r2SCAN run on HgZn2S2Te (Imm2), Ag substituting for Hg, 1 in 5 finished: lattice constant a = 3.929 Å, lattice constant b = 12.45 Å, lattice constant c = 5.852 Å, mean distance from the doped site to its 4 nearest neighbours = 2.662 Å, change in volume per atom = -1.324 %
HSE06 run on FeBi₂ intermetallic (#140), (1 0 1) surface plane, 10.9 Å film finished: theoretical band gap = 0.00 eV
rSCAN run on B₅P₂AsBi₂ (#1) finished: mean electron effective mass = 0.27 electron masses
MS0 run on Ir₄Zn₅ intermetallic, (110)-oriented film, about 11 Å thick ({100} on the underlying cubic axes) finished: work function = 5.17 eV
LDA run on Sn2Se3 (Pnma), (010) surface, 4.0 Å film finished: theoretical band gap = 1.97 eV
HSE06 run on GeSi₇ (#25) finished: theoretical widest gap near the Fermi level = 0.823 eV, theoretical gap between filled and empty levels = 0.823 eV
r2SCAN+D4 run on copper oxide (Cu₂O) (#224), (3 1 1) surface plane, 7.6 Å film finished: ionization potential = 5.27 eV [experiment: Cu2O (Pn-3m): ionisation energy = 5.4 eV]
r2SCAN run on LaNiO₆At (#149), Zr(La), 1 in 6 finished: net spin moment of the cell = 1 μB, largest spin moment on one atom = 0.194 μB
r2SCAN run on Mg₆Zn₃HgS₂Te₈ (#8) finished: mean electron effective mass = 0.22 electron masses
optPBE-vdW run on Ca₂Ag intermetallic (#62) finished: density of states within about 0.4 eV of the Fermi level = 0.841 states/eV per atom
HSE06 run on ScZr₂Zn₆ intermetallic, (10-10)-oriented film, about 13 Å thick ({11-20} on the underlying hexagonal axes) finished: theoretical band gap = 0.00 eV
PBEsol run on A15 V₃Ge, Ru(Ge), 1 in 8 finished: density of states within about 0.4 eV of the Fermi level = 1.122 states/eV per atom
HSEsol run on BaSr₄Ca₈ intermetallic (#12), (1 0 0) surface plane, 18.9 Å film (remark: doubtful: it includes the strain energy of another functional's geometry) finished: surface energy = 0.52 J/m²
PET-OMat-S (machine-learned potential) run on MgAg₆Al intermetallic (#123), neutral Ag(Al), 32-atom cell, from the pure elements finished: formation energy = 0.20 eV
MACE-MPA-0 (machine-learned potential) run on cobalt nitride (Co₈N) (#225), (1 1 1) surface plane, 4.1 Å film finished: surface energy = 2.44 J/m²
PBEsol+DMFT run on zinc nickel selenide (Zn₅NiSe₈) (#216) finished: theoretical band gap = 0.00 eV